Within PBEsol, the indium impurity atom on the (111) facet of Cu (Fm-3m) (unreconstructed (557) slab with close-packed, square-faceted steps and 12.4 Å terraces, In embedded in the outermost layer on step-foot Cu sites at 7.6 Å intervals along the step) (remark: converged only to about 0.04 eV) is found to have a change in the work function from the clean surface's of 0.05 eV.
Within PBEsol, the solute Si on the (0001) surface of Ru (P63/mmc) (unreconstructed, with the A step (close-packed, with a square microfacet), on the vicinal (01-19) surface with terraces 10.5 Å wide on average, between A and B steps in turn, one Si per 8.1 Å of step, with Si as an adatom on the terrace, in an hcp hollow) (remark: converged only to about 0.04 eV) is found to have a change in the work function from the clean surface's of -0.03 eV.